Computed values

| compound | space group | case | method | result |
|---|---|---|---|---|
| C3H10CdCl3N | Pnma | - | r2SCAN with spin–orbit coupling | spin-orbit-induced spin splitting in the valence band 0.00 meV; k-linear spin-splitting coefficient of the valence band 0.00 eV Å; conduction-band spin splitting Δc 0.00 meV; k-linear conduction-band spin-splitting coefficient 0.00 eV Å |
| KCoOsP2 | I-4m2 | - | DFT-r2SCAN | interband part of Im ε(ω) at a photon energy of 3 eV 7.5; interband part of Im ε(ω) at a photon energy of 5 eV 4.3 |
| Ag2CdSiTeSe3 | Cm | - | r2SCAN+rVV10 shifted to the HSE06 gap | calculated E_onset − Eg 0.24 eV; direct absorption onset at α = 10 μm⁻¹ 2.66 eV; linear absorption coefficient (direct transitions, 589 nm) 4.9 per μm; ideal PCE at 0.5 μm absorber thickness (direct transitions only) 26.6 % |
| CaNi2Al | No. 59 | - | DFT-r2SCAN | color coordinate L* 78; redness (a*) 3; yellowness (b*) 1; chroma in the CIE L*a*b* colour space 3 |
| BiTaF8 | No. 11 | - | r2SCAN+rVV10 | mean Bader effective charge QB of Bi 2.31 e; mean Bader effective charge QB of Ta 3.29 e; mean Bader effective charge QB of F -0.70 e |
| C18H10Cr2O6 | P21/c | - | r2SCAN+rVV10 | electron occupation of the 2p subshell per oxygen atom 4.5; occupied O 2p band centre relative to the VBM -6.05 eV |
| PdTe2Se2 | No. 12 | - | r2SCAN+rVV10 | elastic stiffness constant C44 15.1 GPa; elastic stiffness constant C55 5.0 GPa; elastic stiffness constant C66 14.6 GPa; elastic stiffness constant C15 1.9 GPa; elastic stiffness constant C25 0.8 GPa; elastic stiffness constant C35 0.0 GPa |
| Y3Rh2Zn9 | No. 71 | - | DFT-r2SCAN | spectral reflectance R(λ) at 450 nm 51 %; spectral reflectance R(λ) at 550 nm 62 %; spectral reflectance R(λ) at 633 nm 69 %; spectral reflectance R(λ) at 650 nm 70 % |
| In3(BF4)2 | R-3m | - | DFT-r2SCAN | avg. Bader vol. (In) 30.1 Å^3; avg. Bader vol. (B) 1.0 Å^3; avg. Bader vol. (F) 15.4 Å^3 |
| Cs2CuF6 | No. 139 | - | r2SCAN shifted to the HSE06 gap | static refractive index n(0) 1.64; electronic part of the relative permittivity (εel) 2.70; n at 589 nm 1.81; long-wavelength refractive-index anisotropy 0.022; birefringence value (Δn) at λ = 589 nm 0.114; direct absorption onset at α = 1 μm⁻¹ 2.07 eV |
| ScFe4B4 | No. 86 | - | DFT-r2SCAN | Fermi-level DOS projected onto Sc 3d orbitals (per eV per Sc atom) 0.39; Fermi-level DOS projected onto Fe 3d orbitals (per eV per Fe atom) 0.65; Fermi-level DOS projected onto B 2p orbitals (per eV per B atom) 0.080 |
| YAcCr2O8 | No. 22 | - | r2SCAN+U | minimum Cr–O interatomic distance 1.69 Å; minimum Y–O interatomic distance 2.39 Å; minimum Ac–O interatomic distance 2.48 Å |
| Na2IrH5 | No. 62 | 193Ir Mössbauer parameters | DFT-r2SCAN | Ir isomer shift δ (vs. Ir metal) 0.06 mm/s |
| C16H16CuN2O5 | P-1 | - | r2SCAN+rVV10 | E_form -0.29 eV/atom |
| PuOsH5 | No. 63 | - | DFT-HSE06 | calculated energy gap 2.31 eV |
| Rb3LiCu2F9 | No. 164 | - | DFT-r2SCAN | lithium electric field gradient (Vzz) -0.106 ×10²¹ V/m²; Li-site field-gradient asymmetry parameter 0.25; Li quadrupolar coupling magnitude 0.103 MHz; highest-frequency Li NQR line 0.052 MHz; copper electric field gradient (Vzz) -13.4 ×10²¹ V/m²; Cu-site field-gradient asymmetry parameter 0.03 |
| MgMo3S4 | P-1 | - | GW (G0W0@r2SCAN) | calculated minimum vertical gap between the valence and conduction bands 1.82 eV; spectral weight of the quasiparticle peak at the VBM 0.75; renormalisation factor Z at the conduction-band minimum 0.75; calculated band gap with SOC 1.72 eV; calculated min. direct gap (incl. SOC) 1.82 eV |
| MgPd2Sn | No. 225 | - | DFT-r2SCAN | E_form -0.67 eV/atom |
| C8H11FeO5 | No. 11 | - | r2SCAN+rVV10 | minimum H–O interatomic distance 0.97 Å; minimum H–C interatomic distance 1.09 Å; minimum C–O interatomic distance 1.26 Å; minimum Fe–O interatomic distance 1.96 Å |
| Y5Mg4Ga | No. 123 | - | DFT-r2SCAN | magnetic moment 0.09 μ_B/atom |
| CsMn3O6 | No. 12 | - | r2SCAN+U | mean Bader effective charge QB of Cs 0.92 e; mean Bader effective charge QB of Mn 1.92 e; mean Bader effective charge QB of O -1.11 e |
| Ca2YHfP4 | No. 10 | - | DFT-r2SCAN | E_form -1.43 eV/atom |
| C2H7N3S | P21/c | - | DFT-HSE06 | calculated minimum vertical gap between the valence and conduction bands 5.00 eV; calculated band gap with SOC 4.96 eV |
| HfCoPdZn | No. 216 | - | DFT-r2SCAN | density of electronic states at εF 0.33 per eV per atom |